DFT results

Formula  Space group  Functional  Result
In$_{12}$GeBi$_3$  P4/mmm  DFT (r2SCAN)  number of electrons in occupied 4p states per Ge atom 2.4; occupied Ge 4p band centre relative to E$_F$ -2.70 eV; number of electrons in occupied 6s states per Bi atom 1.8; occupied Bi 6s band centre relative to E$_F$ -10.60 eV; number of electrons in occupied 6p states per Bi atom 3.0; occupied Bi 6p band centre relative to E$_F$ -2.73 eV
TlTcH2Cl8  C2/m  r2SCAN+rVV10  Tl-projected spin moment magnitude from a calculation with spin-orbit coupling 0.17 μ_B; Tc-projected spin moment magnitude from a calculation with spin-orbit coupling 1.77 μ_B
KAg3S2  Fd-3m  r2SCAN shifted to the HSE06 gap  direct absorption coefficient at 589 nm 0.00 per μm; ideal solar cell efficiency for a 0.5 μm thick absorber with direct absorption only 7.3 %
intermetallic SrAu$_2$Al$_3$  C2/m  DFT (r2SCAN)  average atomic basin volume of strontium from Bader analysis 18.4 Å³; average atomic basin volume of gold from Bader analysis 34.7 Å³; average atomic basin volume of aluminum from Bader analysis 11.4 Å³
LiCmOSe  P4/nmm  DFT (r2SCAN)  Cm–O nearest-neighbor distance 2.32 angstrom; minimum Li–Se interatomic distance 2.54 angstrom
intermetallic TiFeIr$_2$  P4/mmm  DFT (r2SCAN)  ρλ along the worst axis 14.3 ×10⁻¹⁶ Ω m²
BiPrO$_2$Cl$_2$  P4mm  DFT (r2SCAN)  effective mass of electrons 0.35 m_e
Gd2NpN4  Pbam  DFT (r2SCAN)  E$_{form}$ -1.66 eV atom⁻¹
Sc2Zr2SbAs  I4mm  DFT (r2SCAN)  Sc 3d projected DOS at the Fermi level (states/eV per Sc atom) 1.31; Zr 4d projected DOS at the Fermi level (states/eV per Zr atom) 1.07; Sb 5s projected DOS at the Fermi level (states/eV per Sb atom) 0.013; Sb 5p projected DOS at the Fermi level (states/eV per Sb atom) 0.086; As 4s projected DOS at the Fermi level (states/eV per As atom) 0.013; As 4p projected DOS at the Fermi level (states/eV per As atom) 0.096
niobium gallium antimonide (Nb$_4$GaSb$_2$)  I4/mcm  DFT (r2SCAN)  Nb 4d projected DOS at the Fermi level (states/eV per Nb atom) 0.47; Ga 4s projected DOS at the Fermi level (states/eV per Ga atom) 0.004; Ga 4p projected DOS at the Fermi level (states/eV per Ga atom) 0.037; Sb 5s projected DOS at the Fermi level (states/eV per Sb atom) 0.009; Sb 5p projected DOS at the Fermi level (states/eV per Sb atom) 0.13
BaGeTe2  C2/c  r2SCAN+rVV10  E(VB) − E(VB−1) 0.03 eV
Sc2Mg2Ag  I4/mmm  DFT (r2SCAN)  bulk modulus B$_0$ 57 GPa
Sc$_{10}$Si$_3$As$_3$  P$\bar{6}$2m  DFT (r2SCAN)  Sc 3d projected DOS at the Fermi level (states/eV per Sc atom) 0.89; Si 3p projected DOS at the Fermi level (states/eV per Si atom) 0.064; As 4s projected DOS at the Fermi level (states/eV per As atom) 0.005; As 4p projected DOS at the Fermi level (states/eV per As atom) 0.043
K6ZnBi5  Pmmn  r2SCAN+rVV10  cell volume per atom 39.8 A^3/atom
C8H12O4  P-1  hybrid DFT (HSE06)  theoretical band gap 6.16 eV
K$_2$UO$_2$(C$_2$O$_4$)(SO$_4$)·3H$_2$O  P$\bar{1}$  r2SCAN+U  minimum H–O interatomic distance 0.97 angstrom; minimum C–O interatomic distance 1.25 angstrom; minimum S–O interatomic distance 1.46 angstrom; minimum U–O interatomic distance 1.77 angstrom; minimum K–O interatomic distance 2.68 angstrom
C$_{12}$H$_{12}$Na$_2$O$_{14}$Rb$_2$  P$\bar{1}$  r2SCAN+rVV10  V$_{zz}$(Rb) -2.54 ×10²¹ V/m²; Rb-site field-gradient asymmetry parameter 0.51; abs(C$_Q$) for Rb 8.20 MHz; highest-frequency Rb NQR line 4.27 MHz; V$_{zz}$(Na) -0.90 ×10²¹ V/m²; Na-site field-gradient asymmetry parameter 0.36
BaP4O11  P21/c  DFT (r2SCAN)  cell volume per atom 17.6 A^3/atom
NaIn2PaTe4  P2/m  r2SCAN+rVV10  E$_{form}$ -0.71 eV atom⁻¹
CrPTeS3  C2/m  r2SCAN+rVV10  theoretical band gap 1.08 eV
strontium indium phosphide (SrIn$_2$P$_2$)  P6$_3$/mmc  r2SCAN+rVV10  E$_{form}$ -0.78 eV atom⁻¹
ScTi2TaC4  I4/mmm  DFT (r2SCAN)  Sc 3d projected DOS at the Fermi level (states/eV per Sc atom) 0.068; Ti 3d projected DOS at the Fermi level (states/eV per Ti atom) 0.14; Ta 5d projected DOS at the Fermi level (states/eV per Ta atom) 0.10; C 2p projected DOS at the Fermi level (states/eV per C atom) 0.14
yttrium bismuth iridium oxide (Y$_2$BiIrO$_8$)  Cmmm  DFT (r2SCAN)  single-crystal elastic constant C44 43.7 GPa; single-crystal elastic constant C55 102 GPa; single-crystal elastic constant C66 22.0 GPa
YSeF  R$\bar{3}$m  DFT (r2SCAN)  V$_{zz}$(Se) 4.26 ×10²¹ V/m²; Se-site field-gradient asymmetry parameter 0.00; V$_{zz}$(F) -2.08 ×10²¹ V/m²; F-site field-gradient asymmetry parameter 0.00
Sr$_2$MnO$_6$H$_6$  P2$_1$/c  r2SCAN+U  density of states effective mass for electrons 0.43 m_e; effective density of states in the conduction band at room temperature 7.2e+18 cm^-3; ΔE to next CB (same spin) 1.60 eV; effective mass of holes 23 m_e; effective hole mass for density of states calculations 12 m_e; VB effective density of states at room temperature 1e+21 cm^-3
Sr2PdAs2  C2/m  r2SCAN+rVV10  single-crystal elastic constant C46 -2.3 GPa
KTl2PuCl6  P21/c  r2SCAN+U  number of electrons in occupied 5f states per Pu atom 5.2; VBM-referenced center of mass of the occupied Pu 5f partial DOS -0.55 eV; number of electrons in occupied 3p states per Cl atom 5.5; VBM-referenced center of mass of the occupied Cl 3p partial DOS -2.67 eV
ordered Ba$_{0.5}$Sr$_{0.5}$GaSi  P6$_3$/mmc  DFT (r2SCAN)  mean ε2 over 800–2500 nm (interband only, no Drude term) 8.5
praseodymium silver arsenide (PrAgAs$_2$)  Pnma  DFT (r2SCAN)  occupied As 4p band centre relative to E$_F$ -2.72 eV
intermetallic HfTiZn  P4/mmm  DFT (r2SCAN)  plasma frequency 3.70 eV; Fermi velocity v$_F$ (rms) 3.33 ×10⁵ m/s; ρ·λ 13.1 ×10⁻¹⁶ Ω m²; smallest intraband plasma frequency 2.65 eV; ħω_p (max) 4.13 eV; product of bulk resistivity and mean free path (ρ$_{0λ}$) along the optimal axis 10.7 ×10⁻¹⁶ Ω m²
La5O4(SeO3)2Br3  C2/m  hybrid DFT (HSE06)  theoretical minimum direct band gap 4.98 eV; theoretical E$_g$ (with SOC) 4.88 eV
C$_{14}$H$_{15}$NO$_4$  P$\bar{1}$  r2SCAN+rVV10  average atomic basin volume of carbon from Bader analysis 8.3 Å³; average atomic basin volume of hydrogen from Bader analysis 5.8 Å³; average atomic basin volume of oxygen from Bader analysis 16.8 Å³; average atomic basin volume of nitrogen from Bader analysis 11.4 Å³